DFT results

Crystal & Case & Functional & Remark & Result \\
\hline
stack of HfO$_{2}$ (monoclinic, (010) orientation) between TiN(001) electrodes with its oxygen content raised by 3.7 atoms/nm² & Hf atom (bonded to 7 O at 2.16 to 2.30 Å and 1 C at 2.25 Å; bonded to the added C; 3.1 Å into the monoclinic HfO2(010) from the electrode's outer plane) at C on O's site (2.2 Å into the monoclinic HfO2(010) from the electrode's outer plane) in a stack & PBEsol ΔSCF on r2SCAN geometries & atoms' shifts narrowly missed their lab check; one small model of the interface; the frozen core made Hf's shifts 21% too large in test molecules & core-level Hf 4f binding-energy shift (relative to the same atom without the defect) -0.46 eV; initial-state part of the Hf 4f shift (relative to the same atom without the defect) -0.33 eV; final-state (screening) part of the Hf 4f shift (relative to the same atom without the defect) -0.13 eV \\
0.5 ML O(3-fold hollow)/Mo(110)-(2×1) & C atom (in C5H7O2; bonded to O and 2 C; one of 2 alike) of reacted acetylacetone (enol) (split into C5H7O2 (on Mo) and H (on Mo)), θ = 0.89 nm⁻² & PBEsol ΔSCF on r2SCAN+rVV10 geometries & its lab check passed, but had no case like this; other products may be lower & core-level C 1s binding energy (from the Fermi level, calibrated to one measured line) 285.46 eV \\